DFT results

HfC [P63/mmc] by PBEsol (remark: doubtful) -> average band velocity magnitude at EF 4.664 10⁵ m/s
HfTaW4 [F-43m] by vdW-DF-C09 -> mean density of states in a window of roughly ±0.2 eV centred on EF 0.462 states/eV per atom
cristobalite-type boron orthophosphate [I-4], under biaxial strain of -0.8% in the (001) plane by PBEsol (remark: without LO-TO splitting) -> highest-frequency Γ mode without LO–TO splitting 1096 1/cm
Ga7PAs6 [R3m], -3.6% biaxial strain in the (0001) plane by PBE -> atomic volume 22.0 Å³/atom